Q: What does vdW-DF2 give for Nb2Co2GaBi [I-42d]?
A: The theoretical smallest valence-to-conduction band gap at the same k-point is 0.793 eV.

Task: estimate the HSE06 result for C4H12I4N2 [P-1] (at 4 GPa).
Answer: theoretical smallest valence-to-conduction band gap at the same k-point 2.642 eV

Q: What does r2SCAN give for barium nickelate [P6_3mc, no. 186] (-1% biaxial strain in the (10-10) plane)?
A: The theoretical smallest valence-to-conduction band gap at the same k-point is 1.621 eV.

Task: estimate the PBEsol result for Sc3Ga2Al3As8 [Cmm2, no. 35].
Answer: theoretical smallest valence-to-conduction band gap at the same k-point 0.588 eV

Task: estimate the HSE06 result for InGa5AsSb5 [P3m1, no. 156].
Answer: theoretical smallest valence-to-conduction band gap at the same k-point 0.613 eV

Q: What does HSE03 give for Hg2SnGeP4 [I-4, no. 82]?
A: The theoretical smallest valence-to-conduction band gap at the same k-point is 0.445 eV and the directional harmonic mean hole mass ⟨1/mh*⟩⁻¹ is 0.088 m₀.

Q: What does r²SCAN0 give for germanium disulfide [P4_2/nmc, no. 137] (+2% uniaxial strain along [001])?
A: The theoretical smallest valence-to-conduction band gap at the same k-point is 3.604 eV.

Q: What does r2SCAN give for ZnCdH4F8 [F222, no. 22]?
A: The theoretical smallest valence-to-conduction band gap at the same k-point is 5.786 eV.

Q: What does evGW@r²SCAN give for AgC6F5 [Cmcm] (+3.38% shear strain between [001] and [100])?
A: The theoretical smallest valence-to-conduction band gap at the same k-point is 6.143 eV.

Task: estimate the SOGGA result for C12Cl8N4S2 [C2/m, no. 12] (remark: doubtful: the gap is so narrow that the bands may be crossed or inverted).
Answer: theoretical smallest valence-to-conduction band gap at the same k-point 0.102 eV

Q: What does HSE06 give for K2NiF4-type calcium orthogermanate?
A: The theoretical smallest valence-to-conduction band gap at the same k-point is 5.633 eV and the directional harmonic mean hole mass ⟨1/mh*⟩⁻¹ is 1.242 m₀.

Task: estimate the HSE06+D3 result for C10H6Br2N2O4 [P-1, no. 2].
Answer: theoretical smallest valence-to-conduction band gap at the same k-point 2.316 eV

Q: What does PBEsol+D3(BJ) give for CClN [I4mm, no. 107]?
A: The theoretical smallest valence-to-conduction band gap at the same k-point is 5.993 eV.

Task: estimate the r2SCAN result for Ba2CdSe3 [Pnma].
Answer: theoretical smallest valence-to-conduction band gap at the same k-point 2.133 eV

Q: What does mBJ give for Sr3Al3Si2SbO14 [P321, no. 150]?
A: The theoretical smallest valence-to-conduction band gap at the same k-point is 6.153 eV.

Task: estimate the HLE17 result for bismuth oxyselenide [I4/mmm, no. 139] (-1.6% uniaxial strain along [100]).
Answer: theoretical smallest valence-to-conduction band gap at the same k-point 1.661 eV

Task: estimate the mBJ result for Rb2LaReN4 [I-4, no. 82] (on the lattice of K2LaReN4).
Answer: theoretical smallest valence-to-conduction band gap at the same k-point 3.042 eV

Task: estimate the HSE06+D3(BJ) result for Au2AlGaSe4 [I222, no. 23].
Answer: theoretical smallest valence-to-conduction band gap at the same k-point 1.579 eV and directional harmonic mean hole mass ⟨1/mh*⟩⁻¹ 0.286 m₀

Q: What does PBE0 give for Zn2Hg2SSe3 [R3m, no. 160]?
A: The theoretical smallest valence-to-conduction band gap at the same k-point is 1.178 eV.

Task: estimate the HSE06 result for ordered Zn0.25Hg0.75S [R3m, no. 160].
Answer: theoretical smallest valence-to-conduction band gap at the same k-point 0.815 eV

Q: What does GW (G0W0 from r²SCAN) give for ZrSnPt2Se8 [P1, no. 1] (+1% biaxial strain in the (001) plane)?
A: The theoretical smallest valence-to-conduction band gap at the same k-point is 1.581 eV.

Task: estimate the WC result for LiNaBi2Se4 [P2/m, no. 10].
Answer: theoretical smallest valence-to-conduction band gap at the same k-point 1.055 eV

Q: What does HSE12s give for SnPtS2Se2 [Pm, no. 6] (on the lattice of TiPtS2Se2)?
A: The theoretical smallest valence-to-conduction band gap at the same k-point is 1.375 eV.

Q: What does M08-SO give for MgAg2SiTe4 [I-42m, no. 121] (-1.5% uniaxial strain along [110])?
A: The theoretical smallest valence-to-conduction band gap at the same k-point is 2.977 eV.